Computed values

Within DFT-r2SCAN, In substituting for Si in Li4Ca2MgSi2N6 [C2/m] (1 in 4) is found to have a net spin moment of the cell of 1 μB and a largest spin moment on one atom of 0.197 μB.
Within mBEEF, a tetragonal GaAl4N2P3(100) slab [I-4m2, no. 119] (7.2 Å film) is found to have an ionization potential of 5.1 eV.